DFT results

r2SCAN+rVV10 run on vitreous Al2SiO5, reaction Al-O + NH3 → Al-NH2 + H-O of one molecule with one Al-O bond, state: pre-reaction complex, site: one bond selected for low TS energy, length: 1.7 Å, attacked Al neighbours: 4 O, leaving O neighbours: 2 Al, bond angle at leaving O: 126° (remark: a learned potential made the glass; other bonds change too) finished: Bader charge of the attacked Al = 2.48 e, Bader charge of the leaving O = -1.61 e, Bader charge of the molecule's N = -1.43 e, Bader charge of the transferred H = 0.48 e